First-principles data

1. Ag2PbO2 in C2/c, -1.2% biaxial strain in the (010) plane: DFT (PBEsol) total (electronic + ionic) dielectric constant 13.3
2. SrSnO3 in C2/m: DFT (PBEsol) total (electronic + ionic) dielectric constant 12.7; vs measured: SrSnO3 (Pnma): static permittivity 12 (ceramic)
3. Sc4InAlN6 in C2/m: DFT (PBEsol) total (electronic + ionic) dielectric constant 44.4
4. Al4P2AsSb in Pmm2: DFT (PBEsol) (remark: doubtful) total (electronic + ionic) dielectric constant 11.7
5. Zn2SiO4 phase III, +1% biaxial strain in the (010) plane: DFT (PBEsol) total (electronic + ionic) dielectric constant 6.8; vs measured: unstrained Zn2SiO4 (willemite): static permittivity 6.6 (ceramic, millimeter-wave frequency)
6. CdMg7O8 in P3m1: r2SCAN+D3(BJ) total (electronic + ionic) dielectric constant 6.1
7. YNbO4 in I41/amd, +4.5% shear strain between [100] and [001]: DFT (PBEsol) total (electronic + ionic) dielectric constant 13.1
8. ZnCdGa4O8 in C2/m, +1.2% shear strain between [001] and [010]: DFT (PBEsol) (remark: doubtful) total (electronic + ionic) dielectric constant 13.3
9. CsNaMg2AsP in Imm2: r2SCAN meta-GGA total (electronic + ionic) dielectric constant 11.9
10. MoW2N6 in C222: DFT (PBEsol) (remark: doubtful) total (electronic + ionic) dielectric constant 29.9
11. LaLuCu2O2S2 in P4mm: r2SCAN meta-GGA total (electronic + ionic) dielectric constant 22.8
12. Bi2ScAlO6 in R3, +1.5% biaxial strain in the (0001) plane: r2SCAN+D3(BJ) total (electronic + ionic) dielectric constant 43.4
13. LiScPb2O6 in R3, -0.8% uniaxial strain along [11-20]: DFT (PBEsol) (remark: doubtful) total (electronic + ionic) dielectric constant 18.6
14. hawleyite (CdS), +0.8% uniaxial strain along [111]: DFT-LDA (remark: doubtful) total (electronic + ionic) dielectric constant 9.8; vs measured: unstrained CdS (P63mc): static permittivity 8.9 (300 K)
15. ordered MgS0.25Te0.75 in Pmm2: r2SCAN meta-GGA total (electronic + ionic) dielectric constant 7.3
16. InHOS in P2_1/m: r2SCAN meta-GGA total (electronic + ionic) dielectric constant 8.8
17. InGa3Al2N6 in Cm: DFT (PBEsol) total (electronic + ionic) dielectric constant 10.4
18. NaLaRuH6 in F-43m: r2SCAN meta-GGA total (electronic + ionic) dielectric constant 11.9
19. MgSnF6 in P312: r2SCAN+D3(BJ) total (electronic + ionic) dielectric constant 5.1
20. ZnAl2O4 spinel in Fd-3m, -2% biaxial strain in the (110) plane: DFT (PBEsol) total (electronic + ionic) dielectric constant 8.6; vs measured: unstrained ZnAl2O4 (spinel, Fd-3m): static permittivity 8.71 (ceramic, microwave frequency, spark plasma sintered)
21. Cu2SiTe3 in Cmc2_1: DFT (PBEsol) (remark: doubtful) total (electronic + ionic) dielectric constant 16.4
22. KNaCdSe2 in I-4m2: DFT (PBEsol) (remark: doubtful) total (electronic + ionic) dielectric constant 17.5
23. Ca2AgO6I in R3, +4.5% uniaxial strain along [1-100]: r2SCAN meta-GGA (remark: doubtful: this method may have relaxed the cell to another structure than the given one) total (electronic + ionic) dielectric constant 12.9
24. CsAuS in Cmcm: PBEsol+D3(BJ) total (electronic + ionic) dielectric constant 8.0